Computed values

AM05 predicts that a neutral La monovacancy (next to 2 Au, 8 Pt and 8 Si) in lanthanum platinum gold silicide La2Pt3AuSi4 (C2) (30-atom supercell, referenced to the pure elements) (remark: doubtful: it includes the strain energy of another functional's geometry) has a ΔEf of 5.2 eV.
GGA-PBEsol predicts that Sn3Si8Ge (P31m) has a ρ_calc of 3.840 g/cm3, a mean nearest-neighbour distance of 2.426 angstrom, a unit-cell edge length a of 6.982 angstrom, a unit-cell edge length c of 6.694 angstrom, a mean separation ⟨d⟩ between germanium and its 4 closest neighbors of 2.466 angstrom and a mean separation ⟨d⟩ between silicon and its 4 closest neighbors of 2.465 angstrom.
LDA predicts that a sheet of beta-GaSe (P63/mmc) (1 layer) has a cleavage energy Ecl of 0.1 J/m^2.
r²SCAN gives the lanthanum vanadium germanide LaVGe3 (P63/mmc) a density of states N(E) averaged over approximately EF ± 0.4 eV of 0.444 states/eV per atom.
GGA-PBEsol predicts that the (001) surface of MnAu2 (I4/mmm) (17.4 Å film) has a density of states N(E) averaged over approximately EF ± 0.2 eV of 0.443 states/eV per atom, a spin polarization near the Fermi level of -33.32 % and a largest on-site spin moment of 3.799 μB.
PW91 gives a Si-on-Ga substitution in AuGa intermetallic (Pnma) (25% Si-doped) (remark: doubtful: the k-mesh, or the interpolation on it, may be too coarse) a density of states N(E) averaged over approximately EF ± 0.4 eV of 0.305 states/eV per atom.
GGA-PBEsol predicts that AlBP2 (P-4m2) (remark: doubtful) has a static relative permittivity of 11.
GGA-PBE predicts that the (110) face of anatase titanium dioxide (5.3 Å thick film) has an ionization potential (IP) of 7.2 eV. As measured, TiO2 (anatase, I41/amd) has an ionisation energy of 7.3 eV (valence band maximum relative to vacuum).
LDA gives a Ge-on-As substitution in InAlPAs (R3m) (sublattice concentration 1/7) a unit-cell edge length a of 4.046 angstrom, a unit-cell edge length c of 19.88 angstrom, an average distance from the dopant site to its 4 nearest neighbors of 2.474 angstrom and a ΔV/V (per-atom volumes) of 0.250 %.
GGA-PBE gives ScCoSn intermetallic (Fmmm) a V/N of 18 Å^3/atom.
PBE+D3(BJ) predicts that Bi2Sb2STe5 (C2/m) has a heat of formation of -0.2 eV per atom.
PET-MAD-S 1.6+D3(BJ) (machine-learned potential) gives the gallium indium nitride GaInN2 (R-3m) a V/N of 11 Å^3/atom.
GGA-PBE gives the palladium nickel boride PdNiB (Pmn21) a density of states N(E) averaged over approximately EF ± 0.2 eV of 0.339 states/eV per atom.
GGA-PBE predicts that NbAs (I41md) has a calculated E_gap (HOMO-LUMO) of 0.050 eV.
HSE06@PBE gives the (100) face of Ga3PAs2 (I-4m2) (4.0 Å thick film) an electron affinity χ of 3.4 eV.
r²SCAN predicts that the (010) face of indium gallium arsenide InGa2As3 (Imm2) (18.7 Å thick film) has a calculated band gap of 0.9 eV.
MACE-MPA-0 (machine-learned potential) predicts that BaSrZrSnO6 (F-43m) has a heat of formation of -2.9 eV per atom.
LDA gives a neutral In monovacancy (site 1 of 3) in indium gallium aluminum antimonide In3GaAl2Sb6 (P3m1) (supercell size: 36 atoms) a calculated E_gap (HOMO-LUMO) of 0.000 eV.
r²SCAN predicts that a N-on-O substitution (site 1 of 4) in ScTaO4 (scandium tantalate) (Pc) (12.5% N-doped) (remark: doubtful: two programs disagree under PBEsol) has a largest on-site spin moment of 0.546 μB.
r2SCAN+rVV10 gives a N-on-O substitution in rutile germanium dioxide (P42/mnm) (sublattice concentration 1/16) (remark: doubtful: it includes the strain energy of another functional's geometry) a substitutional energy of 4.3 eV.
HSE06@PBE predicts that the (100) face of matlockite-type BaFCl (P4/nmm) (11.1 Å thick film) has a calculated band gap of 6.1 eV.
r²SCAN predicts that rutile ruthenium dioxide has a density of states N(E) averaged over approximately EF ± 0.2 eV of 0.486 states/eV per atom.
LDA gives a (001) film of Ba2SnO4 (about 13 Å thick, with Sr for the outermost Ba) a mean nearest-neighbour distance of 2.202 angstrom and a nearest-neighbour separation between a substitutional atom and the host film of 2.676 angstrom.
GGA-PBEsol gives CsCl-type CoSi (Pm-3m) a net magnetization of 0.3 μB/atom.